hybrid DFT (HSE06) predicts that P on Si's site next to a vacancy of O in HfSiO4 (I41/amd) (in its lowest form at each charge) (remark: not checked against measurements) has a minimum principal component of the elastic dipole tensor, charge state +1, Fermi level at the valence band maximum (positive for expansion) of -9.8 eV, an intermediate principal value of the elastic dipole tensor (positive = expansive) for charge state +1, Fermi level at the VBM of -5.7 eV and a largest elastic dipole eigenvalue at charge +1, Fermi energy at the valence-band maximum (positive if the lattice expands) of -2.9 eV.
DFT (r2SCAN) gives the hydrogen interstitial next to a missing gallium atom in monoclinic Ga2O3 (most stable configuration of each charge state) (remark: not checked against measurements) a minimum principal component of the elastic dipole tensor, charge state -2, Fermi level at the valence band maximum (positive for expansion) of -14.3 eV, an intermediate principal value of the elastic dipole tensor (positive = expansive) for charge state -2, Fermi level at the VBM of 4.2 eV and a largest elastic dipole eigenvalue at charge -2, Fermi energy at the valence-band maximum (positive if the lattice expands) of 7.7 eV.
DFT (r2SCAN) predicts that a substitutional fluorine impurity at the oxygen site next to a substitutional chlorine impurity at the oxygen site in monoclinic ZrO2 (P21/c, No. 14) (most stable configuration of each charge state) (remark: not checked against measurements) has a minimum principal component of the elastic dipole tensor, charge state +2, Fermi level at the valence band maximum (positive for expansion) of -2.6 eV, an intermediate principal value of the elastic dipole tensor (positive = expansive) for charge state +2, Fermi level at the VBM of 6.2 eV and a largest elastic dipole eigenvalue at charge +2, Fermi energy at the valence-band maximum (positive if the lattice expands) of 20.9 eV.
hybrid DFT (HSE06) gives a missing aluminum atom next to a substitutional nitrogen impurity at the oxygen site in theta-Al2O3 (most stable configuration of each charge state) (remark: the supercell may bias an open shell's anisotropy; not checked against measurements) a minimum principal component of the elastic dipole tensor, charge state -2, Fermi level at the valence band maximum (positive for expansion) of -13.4 eV, an intermediate principal value of the elastic dipole tensor (positive = expansive) for charge state -2, Fermi level at the VBM of 3.5 eV and a largest elastic dipole eigenvalue at charge -2, Fermi energy at the valence-band maximum (positive if the lattice expands) of 9.5 eV.
DFT (r2SCAN) predicts that a substitutional molybdenum impurity at the titanium site in C54-TiSi2 (remark: not checked against measurements) has a P_min, lowest principal value of the elastic dipole tensor P_ij (P > 0 for expansion) of -3.1 eV, an intermediate eigenvalue of the elastic dipole tensor (positive for lattice expansion) of -2.6 eV and a P_1 (elastic dipole principal values ordered P_1 ≥ P_2 ≥ P_3, positive for dilatation of the crystal) of -2.4 eV.
DD-r²SCAN predicts that C on O's site in alpha-quartz SiO2 (P3221) (in its lowest form at each charge) (remark: not checked against measurements) has a minimum principal component of the elastic dipole tensor, charge state -2, Fermi level at the valence band maximum (positive for expansion) of -3.7 eV, an intermediate principal value of the elastic dipole tensor (positive = expansive) for charge state -2, Fermi level at the VBM of 1.3 eV and a largest elastic dipole eigenvalue at charge -2, Fermi energy at the valence-band maximum (positive if the lattice expands) of 5.3 eV.
DD-r²SCAN predicts that a substitutional iron atom in Si-I (most stable configuration of each charge state) (remark: the spin is unsure) has a P_min (q = 0), lowest principal value of the elastic dipole tensor P_ij (P > 0 for expansion) of -3.7 eV, a middle principal value of the elastic dipole tensor P_ij at q = 0 (positive = expands the crystal) of 3.1 eV and a highest principal component of the elastic dipole tensor, P_max (charge state 0, positive for expansion of the host) of 3.1 eV.
hybrid DFT (HSE06) gives the hydrogen interstitial next to a missing tin atom in rutile SnO2 (most stable configuration of each charge state) (remark: the supercell may bias an open shell's anisotropy; not checked against measurements) a minimum principal component of the elastic dipole tensor, charge state -2, Fermi level at the valence band maximum (positive for expansion) of 2.4 eV, an intermediate principal value of the elastic dipole tensor (positive = expansive) for charge state -2, Fermi level at the VBM of 7.5 eV and a largest elastic dipole eigenvalue at charge -2, Fermi energy at the valence-band maximum (positive if the lattice expands) of 15.2 eV.
hybrid DFT (HSE06) gives a missing oxygen atom next to a substitutional silicon impurity at the lanthanum site in hexagonal La2O3 (P-3m1, No. 164) (most stable configuration of each charge state) (remark: not checked against measurements) a minimum principal component of the elastic dipole tensor, charge state +1, Fermi level at the valence band maximum (positive for expansion) of -9.0 eV, an intermediate principal value of the elastic dipole tensor (positive = expansive) for charge state +1, Fermi level at the VBM of -7.1 eV and a largest elastic dipole eigenvalue at charge +1, Fermi energy at the valence-band maximum (positive if the lattice expands) of 5.1 eV.
DFT (r2SCAN) predicts that Ti on C's site in C (Fd-3m) (in its lowest form at each charge) has a minimum principal component of the elastic dipole tensor, charge state +1, Fermi level at the valence band maximum (positive for expansion) of 14.7 eV, an intermediate principal value of the elastic dipole tensor (positive = expansive) for charge state +1, Fermi level at the VBM of 36.3 eV and a largest elastic dipole eigenvalue at charge +1, Fermi energy at the valence-band maximum (positive if the lattice expands) of 46.0 eV.
hybrid DFT (HSE06) gives a missing indium atom in CuAu-I ordered In0.5Ga0.5As (ordered alloy, lowest-energy configuration for each charge state) (remark: not checked against measurements) a minimum principal component of the elastic dipole tensor, charge state -1, Fermi level at the valence band maximum (positive for expansion) of -14.2 eV, an intermediate principal value of the elastic dipole tensor (positive = expansive) for charge state -1, Fermi level at the VBM of -14.2 eV and a largest elastic dipole eigenvalue at charge -1, Fermi energy at the valence-band maximum (positive if the lattice expands) of -3.0 eV.
DD-r²SCAN predicts that a substitutional germanium impurity at the titanium site in anatase TiO2 (I41/amd, No. 141) (most stable configuration of each charge state) (remark: the supercell may bias an open shell's anisotropy; not checked against measurements) has a minimum principal component of the elastic dipole tensor, charge state +1, Fermi level at the valence band maximum (positive for expansion) of -3.8 eV, an intermediate principal value of the elastic dipole tensor (positive = expansive) for charge state +1, Fermi level at the VBM of -0.9 eV and a largest elastic dipole eigenvalue at charge +1, Fermi energy at the valence-band maximum (positive if the lattice expands) of 0.1 eV.
DFT (r2SCAN) predicts that C on As's site next to a vacancy of As in zinc-blende AlAs (F-43m) (in its lowest form at each charge) (remark: the pair may not be bound; not checked against measurements) has a minimum principal component of the elastic dipole tensor, charge state -2, Fermi level at the valence band maximum (positive for expansion) of -28.6 eV, an intermediate principal value of the elastic dipole tensor (positive = expansive) for charge state -2, Fermi level at the VBM of -27.1 eV and a largest elastic dipole eigenvalue at charge -2, Fermi energy at the valence-band maximum (positive if the lattice expands) of -13.6 eV.
hybrid DFT (HSE06) gives N on O's site in Si2N2O (Cmc21) (in its lowest form at each charge) (remark: the supercell may bias an open shell's anisotropy; not checked against measurements) a P_min (q = 0), lowest principal value of the elastic dipole tensor P_ij (P > 0 for expansion) of 1.2 eV, a middle principal value of the elastic dipole tensor P_ij at q = 0 (positive = expands the crystal) of 2.9 eV and a highest principal component of the elastic dipole tensor, P_max (charge state 0, positive for expansion of the host) of 4.1 eV.
DD-r²SCAN gives a substitutional selenium impurity at the nitrogen site in w-AlN (most stable configuration of each charge state) (remark: not checked against measurements) a P_min (q = 0), lowest principal value of the elastic dipole tensor P_ij (P > 0 for expansion) of 22.7 eV, a middle principal value of the elastic dipole tensor P_ij at q = 0 (positive = expands the crystal) of 24.3 eV and a highest principal component of the elastic dipole tensor, P_max (charge state 0, positive for expansion of the host) of 26.0 eV.
RPBE predicts that a silicon-vacancy complex in α-Ti (P63/mmc, No. 194) (in the lowest-energy configuration along its migration path) (remark: a rival form or path lies close; the same calculation in PBEsol missed its lab check) has a P_min, lowest principal value of the elastic dipole tensor P_ij (P > 0 for expansion) of -11.8 eV, an intermediate eigenvalue of the elastic dipole tensor (positive for lattice expansion) of -9.5 eV and a P_1 (elastic dipole principal values ordered P_1 ≥ P_2 ≥ P_3, positive for dilatation of the crystal) of -6.6 eV.
DFT (r2SCAN) gives Ti on Hf's site next to a vacancy of O in HfO2 (Pca21) (in its lowest form at each charge) (remark: not checked against measurements) a minimum principal component of the elastic dipole tensor, charge state +2, Fermi level at the valence band maximum (positive for expansion) of -13.8 eV, an intermediate principal value of the elastic dipole tensor (positive = expansive) for charge state +2, Fermi level at the VBM of -5.5 eV and a largest elastic dipole eigenvalue at charge +2, Fermi energy at the valence-band maximum (positive if the lattice expands) of 1.0 eV.
DFT (r2SCAN) predicts that a substitutional phosphorus impurity at the silicon site next to a substitutional fluorine impurity at the carbon site in 4H-SiC (P63mc, No. 186) (most stable configuration of each charge state) (remark: not checked against measurements) has a minimum principal component of the elastic dipole tensor, charge state +1, Fermi level at the valence band maximum (positive for expansion) of 0.1 eV, an intermediate principal value of the elastic dipole tensor (positive = expansive) for charge state +1, Fermi level at the VBM of 8.9 eV and a largest elastic dipole eigenvalue at charge +1, Fermi energy at the valence-band maximum (positive if the lattice expands) of 16.1 eV.
DFT (r2SCAN) predicts that F on O's site next to interstitial H in HfZrO4 (Pc) (an ordered alloy, in its lowest form at each charge) (remark: not checked against measurements) has a P_min (q = 0), lowest principal value of the elastic dipole tensor P_ij (P > 0 for expansion) of -1.3 eV, a middle principal value of the elastic dipole tensor P_ij at q = 0 (positive = expands the crystal) of 3.5 eV and a highest principal component of the elastic dipole tensor, P_max (charge state 0, positive for expansion of the host) of 8.2 eV.
DFT (PBEsol) gives the hydrogen interstitial in zinc-blende GaAs (F-43m, No. 216) (in the lowest-energy configuration along its migration path) (remark: the same calculation in r2SCAN missed its lab check) a minimum principal component of the elastic dipole tensor, charge state +1, Fermi level at the valence band maximum (positive for expansion) of 4.6 eV, an intermediate principal value of the elastic dipole tensor (positive = expansive) for charge state +1, Fermi level at the VBM of 4.6 eV and a largest elastic dipole eigenvalue at charge +1, Fermi energy at the valence-band maximum (positive if the lattice expands) of 7.9 eV.
DFT (PBEsol) gives Rh on Co's site in B20 CoSi (P213) (remark: not checked against measurements) a P_min, lowest principal value of the elastic dipole tensor P_ij (P > 0 for expansion) of 7.3 eV, an intermediate eigenvalue of the elastic dipole tensor (positive for lattice expansion) of 7.3 eV and a P_1 (elastic dipole principal values ordered P_1 ≥ P_2 ≥ P_3, positive for dilatation of the crystal) of 8.5 eV.
hybrid DFT (HSE06) predicts that the cobalt interstitial in InGaZnO4 (P2/m, No. 10) (cation-ordered structure, lowest-energy configuration along the migration path) (remark: a rival form or path lies close; the supercell may bias an open shell's anisotropy; not checked against measurements) has a minimum principal component of the elastic dipole tensor, charge state +2, Fermi level at the valence band maximum (positive for expansion) of 7.9 eV, an intermediate principal value of the elastic dipole tensor (positive = expansive) for charge state +2, Fermi level at the VBM of 14.7 eV and a largest elastic dipole eigenvalue at charge +2, Fermi energy at the valence-band maximum (positive if the lattice expands) of 32.6 eV.
DD-r²SCAN predicts that the oxygen interstitial in β-Si3N4 (most stable configuration of each charge state) (remark: the supercell may bias an open shell's anisotropy; not checked against measurements) has a minimum principal component of the elastic dipole tensor, charge state +1, Fermi level at the valence band maximum (positive for expansion) of 7.3 eV, an intermediate principal value of the elastic dipole tensor (positive = expansive) for charge state +1, Fermi level at the VBM of 16.4 eV and a largest elastic dipole eigenvalue at charge +1, Fermi energy at the valence-band maximum (positive if the lattice expands) of 27.2 eV.
DD-r²SCAN predicts that a phosphorus interstitial in zinc-blende InP (F-43m, No. 216) (most stable configuration of each charge state) has a minimum principal component of the elastic dipole tensor, charge state -1, Fermi level at the valence band maximum (positive for expansion) of 7.1 eV, an intermediate principal value of the elastic dipole tensor (positive = expansive) for charge state -1, Fermi level at the VBM of 10.4 eV and a largest elastic dipole eigenvalue at charge -1, Fermi energy at the valence-band maximum (positive if the lattice expands) of 13.8 eV.